Calculated properties

ordered Ga0.6Al0.4P (Cm), (0 1 0) facet, t_film = 3.8 Å
functional: LDA
ionization potential: 5.91 eV

VNbO5 (Cm), (0 1 0) facet, t_film = 7.4 Å
functional: PBEsol
ionization potential: 7.00 eV